* As in place of Si at the interface of C49-TiSi2(010) on Si(001), 1.69×10¹⁴ per cm²: HSE06 (remark: the contact is strongly strained; the reference site may not be converged; an idealized interface; the same calculation in r2SCAN failed its lab check) E(impurity at interface) − E(impurity in bulk Si) -1.49 eV, E_interface − E_bulk(C49-TiSi₂) of the dopant -1.39 eV, partition energy, bulk C49-TiSi₂ minus bulk Si -0.10 eV
* Pt/GaN junction, Pt(001) on GaN(0001), with Sb_N at the interface, 1.42×10¹⁴ atoms/cm²: HSE06 (remark: a nearly equal site gives another shift; the reference site may not be converged; a lone dopant may differ; an idealized interface; the same calculation in r2SCAN failed its lab check on Si and Ge) E_seg (relative to bulk GaN) -5.08 eV
* Sb in place of Si at the interface of CoSi2(111) on Si(111), type A, 1.95×10¹⁴ per cm²: r2SCAN (remark: the contact is strongly strained; an idealized interface; this method failed its lab check) E(impurity at interface) − E(impurity in bulk Si) -0.45 eV, E_seg (relative to bulk CoSi₂) -0.73 eV, E(impurity in CoSi₂) − E(impurity in Si) 0.28 eV
* P_Si at the TiN(001)/Si(001) interface, 0.67×10¹⁴ atoms/cm²: r2SCAN (remark: the reference site may not be converged; an idealized interface; this method failed its lab check) E(impurity at interface) − E(impurity in bulk Si) -1.43 eV
* Sn-on-Al or Sn-on-Ga substitutional defect at the interface of Al₀.₅Ga₀.₅As on (001) GaAs, 0.78×10¹⁴ atoms/cm²: r2SCAN E_seg (relative to bulk GaAs) -0.01 eV, E_seg (relative to bulk Al₀.₅Ga₀.₅As) 0.02 eV
* SiO₂/Si(110) abrupt interface with B substituted for Si, 0.8×10¹⁴ atoms/cm²: r2SCAN (remark: a nearly equal site gives another shift; an idealized interface; this method failed its lab check) E(impurity at interface) − E(impurity in bulk Si) -0.05 eV
* Sb in place of Si at the interface of Y3Si5(0001) on Si(111), 1.3×10¹⁴ per cm²: r2SCAN (remark: a lone dopant may differ; an idealized interface; this method failed its lab check) E(impurity at interface) − E(impurity in bulk Si) -0.72 eV, E_seg (relative to bulk Y₃Si₅) 0.54 eV, E(impurity in Y₃Si₅) − E(impurity in Si) -1.26 eV
* In-on-Al or In-on-Ga substitutional defect at the interface of Al₀.₂₅Ga₀.₇₅N on (0001) GaN, 2.85×10¹⁴ atoms/cm²: r2SCAN E_seg (relative to bulk GaN) -0.06 eV, E_seg (relative to bulk Al₀.₂₅Ga₀.₇₅N) 0.02 eV, impurity energy difference (Al₀.₂₅Ga₀.₇₅N bulk minus GaN bulk) -0.08 eV, change in the band offsets of Al₀.₂₅Ga₀.₇₅N relative to GaN -0.10 eV
* Cl as an interstitial at the interface of Si0.5Ge0.5 on Ge(001), 0.78×10¹⁴ per cm²: r2SCAN (remark: the alloy is an ordered stand-in) E(impurity at interface) − E(impurity in bulk Ge) -0.22 eV, E_seg (relative to bulk Si₀.₅Ge₀.₅) 0.14 eV
* MoSi₂(001)/Si(110), H interstitial at the interface, 1.59×10¹⁴ atoms/cm²: HSE06 (remark: the contact is strongly strained; an idealized interface; the same calculation in r2SCAN failed its lab check) E(impurity at interface) − E(impurity in bulk Si) -1.81 eV, E_seg (relative to bulk MoSi₂) -0.98 eV, E(impurity in MoSi₂) − E(impurity in Si) -0.83 eV
* S in place of Si at the interface of NiSi(212) on Si(001), 0.56×10¹⁴ per cm²: r2SCAN (remark: the contact is strongly strained; an idealized interface; this method failed its lab check) E(impurity at interface) − E(impurity in bulk Si) -1.65 eV, E_seg (relative to bulk NiSi) -1.16 eV
* Te substituting for Ge or Si at the Si₀.₅Ge₀.₅/Si(111) heterointerface, 1.95×10¹⁴ atoms/cm²: HSE06 (remark: the alloy is an ordered stand-in) E(impurity at interface) − E(impurity in bulk Si) -0.05 eV, E_seg (relative to bulk Si₀.₅Ge₀.₅) -0.12 eV, E(impurity in Si₀.₅Ge₀.₅) − E(impurity in Si) 0.07 eV
* interstitial F at the In₀.₅Al₀.₅P/In₀.₅Ga₀.₅P(001) interface, 0.78×10¹⁴ atoms/cm²: r2SCAN E_seg (relative to bulk In₀.₅Ga₀.₅P) -0.58 eV, E_seg (relative to bulk In₀.₅Al₀.₅P) -0.06 eV
* substitutional Y on the Ni site at the NiSi(101)/Si(111) interface, 1.95×10¹⁴ atoms/cm²: HSE06 (remark: another sort of site lies lower; a lone dopant may differ; an idealized interface; the same calculation in r2SCAN failed its lab check) E_seg (relative to bulk NiSi) -2.87 eV, ΔSBH for electrons (doped − undoped) -0.25 eV
* In_Ge substitutional impurity at the TiGe₂(010)∥Ge(001) interface, 1.24×10¹⁴ atoms/cm²: HSE06 (remark: the contact is strongly strained; an idealized interface; the same calculation in r2SCAN failed its lab check) E(impurity at interface) − E(impurity in bulk Ge) -0.96 eV, E_seg (relative to bulk TiGe₂) -0.53 eV, E(impurity in TiGe₂) − E(impurity in Ge) -0.43 eV
* Bi in place of Ge or Si at the interface of Si0.5Ge0.5 on Si(001), 1.69×10¹⁴ per cm²: r2SCAN (remark: the alloy is an ordered stand-in) E(impurity at interface) − E(impurity in bulk Si) -0.01 eV, E_seg (relative to bulk Si₀.₅Ge₀.₅) -0.04 eV, E(impurity in Si₀.₅Ge₀.₅) − E(impurity in Si) 0.04 eV